Calculations on MgNi4Sb2 in R-3m with MACE-MPA-0 (machine-learned potential) (remark: doubtful: it relaxed to a cell whose proportions differ from the given one's by over 8%) yield a lowest optical phonon at the zone centre (negative if imaginary) of -50.88 cm⁻¹.
Calculations on V2FeIr3 in Cmmm with DFT-r2SCAN (remark: doubtful) yield a lattice constant a of 3.859 Å, a lattice constant b of 11.62 Å, a lattice constant c of 3.614 Å, a density of 15.05 g/cm³ and a mean distance to the nearest neighbour of 2.632 Å.